compound  symmetry  theory  remark  result
K$_5$Bi$_4$SbSe$_2$S$_8$  R$\bar{3}$m  r²SCAN+rVV10  -  formation energy ΔE$_{cp}$ relative to the most competing phases 12 meV per atom
TlSi$_3$P$_2$  C2/m  r²SCAN+rVV10  with spin-orbit coupling  formation energy ΔE$_{cp}$ relative to the most competing phases 48 meV per atom
Cs$_2$Ca$_6$Au$_2$SnSb$_3$  P4mm  r²SCAN+rVV10  with spin-orbit coupling  formation energy ΔE$_{cp}$ relative to the most competing phases 57 meV per atom
MgHgGeSiAsP$_3$  P1  r²SCAN+rVV10  -  formation energy ΔE$_{cp}$ relative to the most competing phases 43 meV per atom
Ba$_{23}$Sr$_6$CuO$_{30}$  P1  PBE0  -  formation energy ΔE$_{cp}$ relative to the most competing phases 36 meV per atom
CuTcO$_4$  P3$_1$21  r²SCAN  -  formation energy ΔE$_{cp}$ relative to the most competing phases 22 meV per atom
Rb$_7$Hg$_4$TlTe$_4$  P$\bar{4}$3m  r²SCAN+rVV10  with spin-orbit coupling  formation energy ΔE$_{cp}$ relative to the most competing phases 35 meV per atom
Zr$_3$Ta$_6$C$_7$  P$\bar{3}$1m  r²SCAN  with spin-orbit coupling  formation energy ΔE$_{cp}$ relative to the most competing phases 41 meV per atom
Lu$_{12}$Zr$_{11}$PO$_{41}$N  Cm  r²SCAN  -  formation energy ΔE$_{cp}$ relative to the most competing phases 146 meV per atom
CaBiZnVO6  Pnma  r²SCAN  -  formation energy ΔE$_{cp}$ relative to the most competing phases 31 meV per atom
Hf$_4$Tl$_2$GaN$_2$  P$\bar{6}$m2  r²SCAN  -  formation energy ΔE$_{cp}$ relative to the most competing phases 114 meV per atom
Ti$_6$Sn$_3$C$_4$  P$\bar{6}$m2  r²SCAN  -  formation energy ΔE$_{cp}$ relative to the most competing phases 31 meV per atom; density of states at the Fermi level 0.27 per eV per atom
Sn$_2$Ta$_2$O$_7$  P1  r²SCAN+rVV10  with spin-orbit coupling  formation energy ΔE$_{cp}$ relative to the most competing phases 51 meV per atom
TlDy$_{15}$O$_{23}$(O$_2$)  P1  r²SCAN  -  formation energy ΔE$_{cp}$ relative to the most competing phases 37 meV per atom
Ba2CdAs2  Pmmn  r²SCAN  -  formation energy ΔE$_{cp}$ relative to the most competing phases 34 meV per atom
Cs2Ba4Sc20Hf2Ge6N17  I4/mmm  r²SCAN  -  formation energy ΔE$_{cp}$ relative to the most competing phases 88 meV per atom; cohesive energy E$_c$ 5.68 eV per atom; density of states at the Fermi level 0.21 per eV per atom